Computed values

With r2SCAN, we obtain for an O atom (bonded to 2 In, 1 Ga and 1 Zn; 2.85 Å from the defect) at an O vacancy (charge 0; the missing O was bonded to 2 In, 1 Ga and 1 Zn; nearest metals Zn at 1.8 Å, Ga at 1.9 Å, In at 2.6 Å, In at 2.6 Å and Ga at 3.3 Å) in low-density a-InGaZnO4 model with ρ = 4.75 g·cm⁻³ (remark: such values missed their lab check; a learned potential made the glass) a ¹⁷O NMR quadrupolar coupling parameter C_Q of 2.91 MHz and an asymmetry parameter of the nuclear quadrupole interaction of 0.71.
With HSE06-D3(BJ)//r2SCAN+rVV10, we obtain for the etch step (*O)3Si(OH) + HF(g) → (*O)3SiF + H2O(g) (HF replacing OH) on α-quartz SiO2(10-10) with 7.6 vicinal silanols per nm² (1.31 nm² cell) (remark: r2SCAN+rVV10 missed its lab check on barriers) an intrinsic activation barrier (referenced to the adsorbed reactants) of 1.34 eV, a transition-state energy relative to the separated reactants of 0.69 eV and a reverse barrier height measured from the adsorbed product state of 1.40 eV.